| Crystal | Symmetry | Case | Method | Remark | Nearest-neighbor distance averaged over all atoms [angstrom] | Slab thickness between the outermost nuclei [angstrom] | Minimum interatomic distance [angstrom] |
|---|---|---|---|---|---|---|---|
| ordered Mg0.4Zn0.6S0.2Se0.8(010) surface | No. 44 | film thickness 8.1 Å | HSE06 | - | 2.420 | 6.523 | 2.306 |
| LuBiO3 | R3c | (11-20) surface, 5.9 Å film | HSE06 | - | 2.135 | 4.569 | 2.102 |
| La2NiAu2(010) surface | No. 12 | film thickness 4.0 Å | r2SCAN | - | 2.545 | 3.214 | 2.326 |
| Ti2Ni2Zn3(10-11) surface | No. 166 | film thickness 10.7 Å | r2SCAN | - | 2.377 | 9.593 | 2.238 |
| ThRh2B2C(100) surface | No. 139 | film thickness 5.8 Å | r2SCAN | - | 1.910 | 3.814 | 1.469 |
| ordered Zr0.5Ti0.5Fe(110) surface | No. 123 | film thickness 4.3 Å | r2SCAN | doubtful | 2.449 | 2.654 | 2.387 |
| CrIr3(111) surface | No. 221 | film thickness 4.4 Å | PBEsol | - | 2.480 | 2.058 | 2.480 |
| BaIrO3(10-10) surface | No. 186 | film thickness 14.8 Å | r2SCAN | - | 2.160 | 13.11 | 2.000 |
| FeCoPt(110) surface | No. 107 | film thickness 5.7 Å | PBEsol | - | 2.437 | 3.855 | 2.317 |
| BaPt2GeBi(100) surface | No. 11 | film thickness 9.5 Å | r2SCAN | - | 2.674 | 7.802 | 2.419 |
| W2MoGe2Si4(110) surface | No. 107 | film thickness 9.1 Å | r2SCAN | - | 2.534 | 7.300 | 2.440 |
| TaO2(001) surface | No. 14 | film thickness 7.6 Å | r2SCAN | - | 1.933 | 7.044 | 1.892 |
| ordered Ga0.4Al0.6Sb(100) surface | No. 119 | film thickness 8.7 Å | HSE06 | - | 2.650 | 7.132 | 2.632 |
| Ti2Ta2C3(001) surface | No. 12 | film thickness 10.4 Å | r2SCAN | - | 2.101 | 8.763 | 2.049 |
| PtSbAs(001) surface | No. 14 | film thickness 12.5 Å | r2SCAN | - | 2.509 | 10.64 | 2.414 |
| CaPtAs(110) surface | No. 26 | film thickness 3.9 Å | r2SCAN | - | 2.559 | 3.621 | 2.415 |
| TiNb3C2P2 | P3m1 | (11-20) surface, 6.5 Å film | r2SCAN | - | 2.204 | 5.438 | 2.080 |
| TaV2N | C2/m | (001) surface, 11.3 Å film | PBEsol | - | 1.966 | 10.24 | 1.826 |
| Y2CN2O2(11-20) surface | No. 164 | film thickness 7.4 Å | HSE06 | - | 1.752 | 5.543 | 1.222 |
| Y2Ni2Cu3(100) surface | No. 12 | film thickness 13.2 Å | r2SCAN | - | 2.535 | 11.46 | 2.414 |
| Ag7Cu3(010) surface | No. 38 | film thickness 4.0 Å | r2SCAN | - | 2.614 | 2.821 | 2.380 |
| Zr2Ni4GaSb(10-10) surface | No. 164 | film thickness 10.7 Å | r2SCAN | - | 2.469 | 9.301 | 2.352 |
| FeCoSn4 | I422 | (100) surface, 12.6 Å film | PBEsol | - | 2.608 | 11.77 | 2.549 |
| C14 NbMn2(10-10) surface | - | film thickness 12.4 Å | PBEsol | - | 2.436 | 10.72 | 2.241 |